- amorphous InGaZnO4 of low density (5.24 g/cm³), Zn atom (bonded to 4 O; 3.06 Å from the defect) at interstitial H (charge -1; as H on metal; nearest metals Zn at 1.6 Å, Zn at 2.6 Å, Ga at 2.7 Å, Zn at 3.1 Å and In at 3.1 Å): LAK on r2SCAN geometries (remark: such values missed their lab check; a learned potential made the glass; usually not the lowest form at this charge) ⁶⁷Zn NMR quadrupolar coupling parameter C_Q -24.5 MHz